## gas-phase reaction Sr(OEt)2 → Sr(OEt) + OEt
PBE0-D3(BJ) results
length of the Sr-O bond to the dissociating ligand before dissociation: 2.152 Å
summed Wiberg-Mayer bond order to the departing ligand: 0.33
inverse compliance constant of the breaking bond: 199 N/m
atoms-in-molecules (AIM) charge on the leaving ligand in the reactant: -0.82 e
vertical bond dissociation energy, electronic energy only: 372 kJ/mol

## CuBi (#51), r2SCAN-relaxed structure, b < a < c
DFT-r2SCAN results
remark: without dispersion, so weakly bound layers or chains may lie too far apart
ballistic-limit conductance per cross-sectional area, current crossing the (111) plane: 0.433 ×10¹⁵ S/m²

## W_i (intralayer) in free-standing monolayer 2H-WSe$_2$
r2SCAN+rVV10 results
remark: the same atoms are lower as another defect; such values missed their lab check
trap level E$_t$ − E$_v$ (+1/0): 0.37 eV
trap depth E$_c$ − E$_t$ (+1/0): 1.33 eV
ε(+1/0) vs. vacuum: -4.98 eV
trap level E$_t$ − E$_v$ (0/−1): 1.67 eV
trap depth E$_c$ − E$_t$ (0/−1): 0.03 eV
ε(0/-1) vs. vacuum: -3.67 eV

## the reaction SiH3OC(CH3)(CHC(CH3)(O))* → acac* + SiH3* on Rh(211), acac: acetylacetonate
harmonic transition-state theory on rev-vdW-DF2 results
remark: this method missed its lab check on barriers; a lower, chelated state may have been missed; the path may rise further; it probably has a faster way to split; only an estimate, as no saddle converged; further bonds break past the saddle
log10 k$_{fwd}$ (s⁻¹) at 200 °C: 11.4
log10 k$_{fwd}$ (s⁻¹) at 300 °C: 11.7
log10 k$_{fwd}$ (s⁻¹) at 400 °C: 11.9

## 180° ferroelectric domain wall lying in the (10$\bar{1}$0) plane of wurtzite ZnO, IDB* (zigzag) inversion domain wall, biaxial strain +1% normal to the polar axis
LDA on r2SCAN+rVV10 geometries results
remark: not checked against measurements
domain wall formation energy per unit area: 176.1 mJ/m²
domain-wall motion barrier per unit wall area: 222.2 mJ/m²

## amorphous indium gallium zinc oxide with an atomic ratio of In:Ga:Zn = 4:1:1, O atom (neighbours Ga at 1.86 Å (which has 4 O), Zn at 2.01 Å (4 O), In at 2.14 Å (5 O), In at 2.28 Å (5 O); 2.78 Å from the defect) at an O vacancy holding one H (charge +1; as H on metal; the missing O was bonded to 3 In and 1 Ga; nearest metals In at 2.2 Å, In at 2.2 Å, In at 2.3 Å, Ga at 2.4 Å and In at 3.1 Å)
DFT-r2SCAN results
remark: such values missed their lab check; a learned potential made the glass
nuclear quadrupole coupling constant C_Q of ¹⁷O: -2.94 MHz
quadrupole asymmetry parameter η: 0.60

## wurtzite AlN co-doped with Ca (12.5% of cation sites) and Zr (12.5% of cation sites), zero stress, single Al$_{36}$Ca$_6$Zr$_6$N$_{48}$ SQS, monodomain state
DFT-PBEsol results
remark: not checked against measurements
second-order elastic constant C11: 279 GPa
second-order elastic constant C12: 135 GPa
second-order elastic constant C13: 115 GPa
second-order elastic constant C33: 218 GPa
second-order elastic constant C44: 86 GPa

## low-density amorphous InGaZnO$_4$ (5.24 g/cm³) with one O atom replaced by Cl, O site, d(O–Ga) = 1.84, 1.84 Å and d(O–Zn) = 2.04 Å in the pristine structure, E$_F$ = E$_{CBM}$, chemical potentials from ½Cl$_2$ and ½O$_2$
HISS results
remark: a learned potential made the glass; not checked against measurements; one site in one model
formation energy of the defect in the +1 charge state: 2.31 eV
formation energy of the defect in the -1 charge state: 3.27 eV

## an isolated pair of neutral Si and Tc atoms, lowest electronic state found, spin-unrestricted
scalar-relativistic r2SCAN results
number of spin-up minus spin-down electrons with the atoms 0.5 Å apart: 1
number of spin-up minus spin-down electrons with the atoms 0.6 Å apart: 1
number of spin-up minus spin-down electrons with the atoms 0.7 Å apart: 1
number of spin-up minus spin-down electrons with the atoms 0.8 Å apart: 1
number of spin-up minus spin-down electrons with the atoms 0.9 Å apart: 1
number of spin-up minus spin-down electrons with the atoms 1 Å apart: 1

## Si(100)-(2×1), with one H on each dimer atom, etch step (*Si)2(*SiH)CH + F2(g) → (*Si)2CHF + *SiHF (F2 breaking the C-Si dimer bond; C in place of the reacting Si atom), 1.18 nm² cell
HSE06-D3(BJ)//r2SCAN+rVV10 results
remark: not checked against measurements; the product probably lies well above its usual form
reaction energy from separated reactants to product: -6.18 eV

## La$_3$TiBi$_5$ (#193), r2SCAN-relaxed structure
LAK + Boltzmann transport with a constant mean free path results
remark: not checked against measurements; without dispersion, so weakly bound layers or chains may lie too far apart
transverse ordinary magnetoresistance Δρ/ρ$_0$ (three-axis mean, B × mean free path = 100 T·nm): 3.6 %
transverse ordinary magnetoresistance Δρ/ρ$_0$ (three-axis mean, B × mean free path = 1000 T·nm): 63 %
longitudinal orbital MR ratio [ρ(B) − ρ(0)]/ρ(0) at Bℓ = 100 T nm, three-axis mean: 2.4 %
longitudinal orbital MR ratio [ρ(B) − ρ(0)]/ρ(0) at Bℓ = 1000 T nm, three-axis mean: 35 %

## the gas-phase dissociation CoOI2⁺ (rearranged) → CoOI + I⁺
ωB97M-V//ωB97X-D3(BJ) results
remark: not checked against measurements; includes a large, rough spin-orbit shift
energy of dissociation at 0 K: 2.72 eV

## zincblende silicon carbide, F-on-C substitution, defect charge +3, carrier-phonon scattering not included
HSE06 (partly with r2SCAN force constants) + T-matrix and Boltzmann transport results
remark: the same calculation in r2SCAN missed its lab check on dopants that give free carriers; the defect's scattering is probably a little low; rough, as a distortion around the defect is nearly unstable
critical defect concentration for a 10% drop in κ$_L$ at 300 K: 3.2e+18 cm⁻³
critical defect concentration for a 50% drop in κ$_L$ at 300 K: 6.2e+19 cm⁻³

## interstitial N in a stack of orthorhombic Hf0.5Zr0.5O2 between TiN(111) electrodes, 1.4 Å from the outermost atomic plane of the electrode at interface 1, 6.3×10¹³ cm⁻²
LAK results
remark: one site in one model
Bader electrons gained by the electrode from the defect: -1.04
QTAIM atomic charge of N: -1.88 e

## porous organosilica glass (SiCOH) with Me/Si = 2/3 (simulation cell: Si$_{27}$C$_{18}$O$_{45}$H$_{54}$), reaction Si-O + HBr → Si-Br + H-O of one molecule with one Si-O bond, encounter complex before reaction at one typical 1.62 Å bond, first shell of attacked Si: 4 O, of departing O: 2 Si, angle at O 141°
r2SCAN+rVV10 results
remark: the glass is a bond-switching model
internuclear distance r between the attacked silicon and the leaving oxygen: 1.62 Å
Si–Br_mol distance at the attacked Si: 4.04 Å
Br(molecule)–H(transferred) distance: 1.45 Å
distance between the leaving O and the transferred H: 3.30 Å

## Si$_2$H$_6$* → SiH$_3$SiH$_2$* + H* on the Si/Ti-terminated C54-TiSi$_2$(131) surface (lattice parameters a < b < c)
harmonic transition-state theory on RPBE//rev-vdW-DF2 results
log10 k$_{fwd}$ (s⁻¹) at 200 °C: 13.0
log10 k$_{fwd}$ (s⁻¹) at 300 °C: 13.1
log10 k$_{fwd}$ (s⁻¹) at 400 °C: 13.0
log10 of the fraction of gas-phase collisions with the surface that lead to reaction at 300 °C: 0.0

## SiO2 on the polar faces of 4H-SiC (model 3), C atom (bonded to 1 H at 1.10 Å and 3 Si at 1.86 to 1.87 Å; 0.8 Å into the 4H-SiC from the interface at the C face (000-1) of 4H-SiC) in a stack
HSE06 ΔSCF results
remark: atoms' shifts narrowly missed their lab check; one small model of the interface
E$_B$ − ⟨E$_B$⟩ for C 1s (average taken inside the 4H-SiC): 0.27 eV

## clean AlAs(110), reaction PH3(g) → PH2* + H* (dissociative adsorption; PH2 goes to the Al atom and H to the As atom) at two bonded surface atoms (bare Al and bare As), 1.36 nm² cell
ωB97M-V//r2SCAN+rVV10 results
remark: not checked against measurements
adsorption energy before reaction, E(adsorbed) − E(separated): -0.97 eV
reaction energy relative to the separated reactants: -0.64 eV

## transition state of the gas-phase reaction Ru(C2H5)Cp(CO) + Si(OH)(OSiH3)3 → RuH(OSi(OSiH3)3)(C2H5)Cp(CO), singlet path; second reactant: a molecular model of a lone silanol; surface modeled: silica
ωB97X-D3(BJ) results
magnitude of ν$_{imag}$: 1150 cm^-1
total Hirshfeld charge of the reactant 1 fragment: 0.28 e

## Sn at the coincidence boundary between Mo (001) and TiN (001), 1 solute per 0.79 nm², 8:9 surface unit cell match, twist angle 45°, TiN strain -0.7% and -0.7%
DFT-PBEsol results
remark: the same calculation in r2SCAN missed its lab check; an idealized interface, with no sites tried inside the TiN
Rice-Wang ΔW$_{sep}$ per solute, solute retained on the cleaved TiN surface (< 0 embrittling): 1.36 eV

## gas-phase reaction Ti(NMe2)4 + H2O → Ti(NMe2)3(OH) + HNMe2
ωB97M-V//PBE0-D3(BJ) results
remark: not checked against measurements
enthalpy change of the reaction at 298 K: -52.5 kJ/mol
ΔG (298 K, 1 bar): -64 kJ/mol
ΔG (500 K, 1 bar): -73 kJ/mol
ΔG (700 K, 1 bar): -82 kJ/mol

## gas-phase ion-pair formation e⁻ + AlPhCl → AlPh⁺ + Cl⁻ + e⁻
PBE0-D3(BJ)//ωB97X-D3(BJ) results
remark: not checked against measurements
E$_{th}$ (thermochemical, 0 K): 7.62 eV

## gas-phase dissociation InMe(SiMe3)⁻ → InMe + SiMe3⁻
ωB97M-V//ωB97X-D3(BJ) results
remark: not checked against measurements
energy of dissociation at 0 K: 1.52 eV

## dissociation of adsorbed RuO$_3$ into adsorbed RuO$_2$ and O on Ru(0001)
optB88-vdW//rev-vdW-DF2 results
remark: this method puts whole depositions too far uphill
energy change of the surface reaction, each species adsorbed on its own: -0.76 eV